DFT results

| formula | space group | case | functional | remark | result |
|---|---|---|---|---|---|
| La3Ag2Zn | P4/mmm | - | PET-OMAD-S (machine-learned potential) | doubtful: it relaxed to a cell whose proportions differ from the given one's by over 8%; without LO-TO splitting | ω_max(Γ) 121 cm^-1 |
| Ag3Cu2 | P4/mmm, tetragonal | (110) surface plane, 8.0 Å thin film | DFT-HSE06 | - | work function 4.17 eV |
| Sc2TeS | P63/mmc | neutral S vacancy, 32-atom cell | DFT-r2SCAN | - | average DOS within approximately ±0.4 eV of the Fermi level 0.511 states/eV per atom |
| Ga3AlPAs3 | Pmm2, orthorhombic | substitutional Hg on the Al site, 1 out of 4 | DFT (LDA) | - | calculated width of the largest electronic gap close to EF 0.562 eV; calculated E_gap (HOMO-LUMO) 0.000 eV |
| CuAlSeTe | Cc, monoclinic | (010) surface plane, 12.2 Å thin film | HISS | doubtful: it includes the strain energy of another functional's geometry | surface energy 0.43 J/m^2 |
| NbGaF6 | R-3 | Zr substituting for Nb, 1 in 4 | LDA+U | doubtful: the moment doesn't fit the electron count, so bands are partly filled on this k-mesh | total magnetic moment per cell 0.863 μB; maximum local spin moment 0.120 μB |
| MoFeIr6 | P4/mmm, tetragonal | - | DFT-r2SCAN | not the ground state | average DOS within approximately ±0.4 eV of the Fermi level 0.688 states/eV per atom; near-EF spin polarization 14.76 %; maximum local spin moment 3.390 μB |
| RaCd2P2 | P-3m1 | (11-20) surface, 4.4 Å film | DFT-PBEsol | - | valence band maximum below the vacuum level 3.87 eV |
| Ba5Ca | Amm2, orthorhombic | (010) surface plane, 4.3 Å thin film | DFT-r2SCAN | doubtful: the cells may differ in a second way, such as a distortion that only some of them made, so their differences needn't come from the stated change | surface energy 0.37 J/m^2 |
| Au2LiPO4 | I-4, tetragonal | - | DFT-r2SCAN | - | crystallographic density Dx 8.291 g cm⁻³; average distance from each atom to its closest neighbor 1.810 Å; cell parameter a 4.901 Å; unit cell dimension c 8.270 Å; mean interatomic distance between gold and its 4 nearest neighbouring atoms 2.422 Å |
| TaFeB | P-62m, hexagonal | (10-10) surface plane, 20.5 Å thin film | vdW-DF-cx | - | work function 3.58 eV |
| Sr2Pt4AlGe3 | P-4m2, tetragonal | substitutional In on the Ge site (4-fold site), 1 out of 12 | OFR2 | doubtful: it includes the strain energy of another functional's geometry | substitutional energy 0.23 eV |
| SrScSb | I4/mmm | neutral Sb vacancy, 30-atom cell | DFT-PBEsol | - | average DOS within approximately ±0.4 eV of the Fermi level 1.184 states/eV per atom |
| La8AuZn2 | C2/m, monoclinic | (110) surface plane, 10.0 Å thin film | DFT-HSE06 | - | average DOS within approximately ±0.2 eV of the Fermi level 0.988 states/eV per atom |
| natisite-type Na2TiGeO5 | - | substitutional Sb on the Ge site, 1 out of 4 | DFT-HSE06 | - | calculated width of the largest electronic gap close to EF 2.870 eV; calculated E_gap (HOMO-LUMO) 1.279 eV; total magnetic moment per cell 1 μB; maximum local spin moment 0.132 μB |
| Pd3Bi | Pmma, orthorhombic | neutral Pd vacancy (site 3 of 4), cell size N_atoms = 32 | DFT-r2SCAN | - | average DOS within approximately ±0.4 eV of the Fermi level 0.500 states/eV per atom |
| Ba2YPdO6 | Fm-3m, cubic | neutral Ba self-interstitial, cell size N_atoms = 40 | DFT-r2SCAN | - | average DOS within approximately ±0.4 eV of the Fermi level 0.581 states/eV per atom |
| Ni2AuIn2 | P3m1, trigonal | substitutional Pt on the Au site (6-fold site), 1 out of 6 | DFT-r2SCAN | - | substitutional energy -0.17 eV |
| La4Zn3Ga | R-3m, rhombohedral | (11-20) surface plane, 10.4 Å thin film | DFT-r2SCAN | - | average DOS within approximately ±0.2 eV of the Fermi level 0.860 states/eV per atom |
| ScHf2NiCu2Al3 | Amm2 | - | r2SCAN+rVV10 | doubtful: it includes the strain energy of another functional's geometry | formation enthalpy -0.54 eV per atom |
| YNiZn4 | P-6m2 | Ga substituting for Zn (8-fold site), 12.5% Ga | DFT-HSE06 | - | average DOS within approximately ±0.4 eV of the Fermi level 0.376 states/eV per atom |
| CsAgCl3 | I4/mmm, tetragonal | substitutional Ba on the Cs site, 1 out of 6 | r2SCAN+SOC | doubtful: it includes the strain energy of another functional's geometry | substitutional energy -3.27 eV |
| InCrS3 | - | Cl substituting for S (next to 1 Cr and 2 In) in a sheet, 1 in 12 | DFT-HSE06 | - | calculated E_gap (HOMO-LUMO) 1.515 eV; total magnetic moment per cell 13 μB; maximum local spin moment 3.637 μB |
| Y2IrIn | P4/mmm | (110) surface, 9.7 Å film | r2SCAN+SOC | - | work function 3.47 eV |
| Rb2BaO2 | C2/m, monoclinic | substitutional Y on the Ba site, 1 out of 7 | DFT-HSE06 | doubtful | total magnetic moment per cell 0.000 μB; maximum local spin moment 0.000 μB |
| HfVMnSi2 | C2/m, monoclinic | - | DFT-HSE06 | - | net magnetization 0.74 μ_B/atom |
| KRhTe2 | R-3m | Mn substituting for Rh, 1 in 7 | DFT-r2SCAN | - | total magnetic moment per cell 4 μB; maximum local spin moment 4.230 μB |
| Cu2HgBr3I | Cm, monoclinic | neutral Br vacancy (site 2 of 2), cell size N_atoms = 35 | DFT-r2SCAN | - | average nearest-neighbor outward relaxation at the defect site -0.649 Å; largest displacement of a host atom 2.536 Å |
| Ag3PS4 (silver thiophosphate) | Pmn2_1, orthorhombic | substitutional vanadium on the P site, 1 out of 4 | r2SCAN+SOC | - | substitutional energy -1.82 eV |
| YbNiSb half-Heusler | - | neutral Yb vacancy, cell size N_atoms = 24 | AM05 | 4f moments left out | average DOS within approximately ±0.4 eV of the Fermi level 0.963 states/eV per atom; total magnetic moment per cell 0.004 μB; maximum local spin moment 0.001 μB |
| FeCo8Ni3 | P-31m | (10-10) surface, 7.4 Å film | DFT-PBEsol | - | average DOS within approximately ±0.2 eV of the Fermi level 1.185 states/eV per atom; near-EF spin polarization -77.99 %; maximum local spin moment 2.466 μB |
| Pt3Ni | R-3m, rhombohedral | (11-20) surface plane, 4.1 Å thin film | DFT-HSE06 | - | average DOS within approximately ±0.2 eV of the Fermi level 0.275 states/eV per atom; near-EF spin polarization -19.16 %; maximum local spin moment 1.394 μB |